DFT results

We ran MACE-MPA-0 (machine-learned potential) on Ba1 Ce2 O4 [Cmcm, No. 63] (remark: without LO-TO splitting) and found that its highest Γ-point phonon frequency is 386 cm⁻¹.